Relaxed structures from a DFT study of the aqueous half-reaction [TiOCl4(H2O)]²⁻ + H⁺ + e⁻ ⇌ [TiCl4(OH)(H2O)]²⁻

They can include metastable forms and fragments. Learned potentials proposed many of the starting structures.

A dissolved species (4 Cl, 3 H, 2 O and 1 Ti atoms, charge -2, doublet), relaxed in B3LYP-D4 in a continuum of water:
10
pbc="F F F"
Ti 0.289 0.262 -0.298
Cl -0.718 2.256 -1.381
Cl 1.175 -1.798 0.877
Cl 0.606 1.581 1.806
Cl -0.78 -1.205 -2.023
O -1.649 -0.204 0.744
O 1.973 0.509 -1.086
H 2.665 -0.133 -0.867
H -1.565 -0.184 1.711
H -1.996 -1.083 0.517

A dissolved species (4 Cl, 1 H, 1 O and 1 Ti atoms, charge -2, doublet), relaxed in B3LYP-D4 in a continuum of water:
7
pbc="F F F"
Ti -0.257 -0.066 -0.085
Cl -1.827 1.727 -0.792
Cl -0.475 -1.179 -2.188
Cl 1.465 -1.737 0.676
Cl -1.817 -0.884 1.529
O 1.035 1.249 0.267
H 1.875 0.89 0.592

A dissolved species (4 Cl, 3 H, 2 O and 1 Ti atoms, charge -2, doublet), relaxed in B3LYP-D4 in a continuum of water:
10
pbc="F F F"
Ti -0.59 -0.229 0.101
Cl -0.514 1.958 -1.198
Cl -3.03 -0.418 0.04
Cl -0.26 -2.371 1.315
Cl -0.579 1.054 2.251
O 1.648 0.154 0.324
O -0.169 -1.074 -1.543
H -0.12 -0.473 -2.302
H 1.782 0.462 1.237
H 1.832 0.937 -0.224

A dissolved species (4 Cl, 3 H, 2 O and 1 Ti atoms, charge -2, doublet), relaxed in B3LYP-D4 in a continuum of water:
10
pbc="F F F"
Ti 0.194 -0.008 -0.39
Cl -1.774 -1.47 -0.888
Cl -1.164 1.989 -1.031
Cl 1.492 -2.017 0.378
Cl 1.756 1.485 0.876
O -0.84 0.039 1.615
O 1.076 -0.064 -2.046
H -0.672 0.86 2.106
H -1.805 -0.052 1.55
H 1.737 -0.762 -2.169

A dissolved species (4 Cl, 3 H, 2 O and 1 Ti atoms, charge -2, doublet), relaxed in B3LYP-D4 in a continuum of water:
10
pbc="F F F"
Ti -0.091 -0.66 0.139
Cl 0.441 -0.831 2.554
Cl -2.53 -0.849 0.534
Cl 2.347 -0.024 -0.306
Cl 0.223 -3.075 -0.235
O -0.394 -0.169 -1.675
O -0.263 1.552 0.629
H 0.64 1.905 0.545
H 0.404 0.131 -2.137
H -0.777 2.022 -0.048

A dissolved species with 12 outer waters (4 Cl, 27 H, 14 O and 1 Ti atoms, charge -2, doublet), relaxed in B3LYP-D4 in a continuum of water:
46
pbc="F F F"
Ti -0.826 0.243 0.899
Cl -0.767 2.767 0.996
Cl -3.306 0.293 0.677
Cl -0.845 -2.301 1.031
Cl -0.97 0.291 3.426
O 1.33 0.222 1.12
O -0.534 0.167 -0.968
H -1.312 0.162 -1.577
H 1.694 0.053 2.035
H 1.783 1.04 0.78
O 2.219 -2.37 0.365
H 2.183 -1.4 0.496
H 1.289 -2.616 0.566
O 2.472 -0.095 -3.866
H 2.12 -0.192 -4.763
H 1.983 -0.768 -3.322
O 3 -2.902 2.993
H 3.959 -3.008 3.077
H 2.835 -2.801 2.025
O 1.217 1.801 -2.273
H 1.692 1.239 -2.928
H 0.599 1.181 -1.806
O 1.05 -1.732 -2.223
H 0.462 -1.088 -1.756
H 1.608 -2.088 -1.504
O -4.567 -1.949 2.638
H -4.199 -1.291 2.015
H -3.78 -2.246 3.146
O 2.169 -0.342 3.593
H 2.448 -1.285 3.49
H 1.246 -0.367 3.91
O -2.936 2.789 -3.334
H -2.126 3.171 -2.905
H -2.794 2.898 -4.286
O -2.841 0.17 -2.505
H -2.909 1.1 -2.836
H -3.309 0.179 -1.648
O -0.722 3.753 -2.068
H 0.011 3.152 -2.334
H -0.846 3.532 -1.121
O 2.315 2.538 0.113
H 2.067 2.319 -0.821
H 1.508 2.972 0.454
O -2.124 -2.644 3.907
H -1.705 -2.828 3.04
H -1.84 -1.719 4.054

A dissolved species with 12 outer waters (4 Cl, 27 H, 14 O and 1 Ti atoms, charge -2, doublet), relaxed in B3LYP-D4 in a continuum of water:
46
pbc="F F F"
Ti -0.485 -0.219 1.623
Cl -1.039 2.099 0.656
Cl -2.899 -0.534 2.105
Cl -0.006 -2.52 2.463
Cl -0.068 0.802 3.812
O 1.646 0.124 1.293
O -0.529 -0.862 -0.187
H -0.366 -0.213 -0.889
H 2.062 0.9 1.748
H 1.968 0.144 0.352
O -3.076 0.932 -1.681
H -2.55 1.282 -0.935
H -3.137 -0.03 -1.499
O -1.329 1.248 -3.778
H -1.17 0.376 -4.17
H -2.002 1.091 -3.067
O 2.501 3.936 -1.586
H 2.319 4.741 -2.094
H 1.84 3.275 -1.904
O 2.522 0.09 -1.266
H 2.193 -0.818 -1.446
H 1.851 0.699 -1.657
O 2.602 2.265 2.692
H 2.27 2.993 2.107
H 1.867 2.099 3.311
O 2.909 -2.684 1.245
H 3.077 -1.726 1.258
H 2.049 -2.748 1.715
O -1.839 -4.233 0.415
H -1.188 -3.739 0.954
H -2.216 -3.549 -0.176
O 0.665 1.955 -2.049
H 0.134 2.046 -1.23
H 0.006 1.718 -2.749
O 1.48 4.111 0.999
H 0.659 3.588 0.9
H 1.886 4.092 0.099
O -2.905 -1.866 -0.9
H -1.993 -1.535 -0.676
H -3.396 -1.675 -0.081
O -3.745 -3.648 2.466
H -3.5 -2.7 2.481
H -3.154 -4.01 1.772
O 1.426 -2.526 -1.206
H 1.998 -2.722 -0.434
H 0.66 -2.05 -0.807
